[DFT (LDA)] intermetallic SrMgCuGa (#160) (remark: doubtful): mean Fermi velocity = 4.848 10⁵ m/s
[GAM] Y3Ru2In (P4/mmm): formation energy = -0.28 eV/atom
[DFT (r2SCAN)] intermetallic Mo2IrNi (#47): volume = 14.0 Å³/atom
[DFT-PBEsol] KAuC2 (P42/mmc), +2.4% biaxial strain in the (001) plane: lowest optical phonon at the zone centre (negative if imaginary) = 21.23 cm⁻¹, mean electronic relative permittivity = 4.077, long-wavelength refractive index (mean over directions) = 2.019, birefringence (extraordinary less ordinary index) = -0.300
[SevenNet-l3i5 (machine-learned potential)] Sn5SSe4 (#139): bulk modulus = 50 GPa
[r2SCAN-L] MgSn3Se4 (Cmmm): calculated band gap = 0.00 eV
[DFT-PBEsol] intermetallic Pt2Ag (#139): volume = 15.5 Å³/atom
[DFT (r2SCAN)] intermetallic RbK2Bi (#225) (remark: without LO-TO splitting): highest zone-center phonon = 109 cm-1
[DFT (LDA)] rubidium potassium indium bromide (Rb2KInBr4) (#10): electron effective mass = 0.55 m_e
[DFT (LDA)] Si5Se7 (#12): density of states within about 0.4 eV of the Fermi level = 0.301 states/eV per atom
[LAK] intermetallic ZrInAl2 (#123): density of states within about 0.2 eV of the Fermi level = 0.495 states/eV per atom
[PET-OMAD-S (machine-learned potential)] InNa2SbI6 (#146): bulk modulus = 14 GPa
[DFT (r2SCAN)] Mg2NbPd3 (P4/mmm) (remark: doubtful): electron-phonon coupling constant λ = 0.402
[PET-OMat-S+D3(BJ) (machine-learned potential)] mercury fluoride (HgF) (#139), at 8 GPa (remark: without LO-TO splitting): highest zone-center phonon = 313 cm-1
[PET-OMAD-S (machine-learned potential)] B5N4P (#82): formation energy = -0.84 eV/atom
[WC] zircon-type VYO4 (remark: doubtful: it includes the strain energy of another functional's geometry): formation energy = -3.26 eV/atom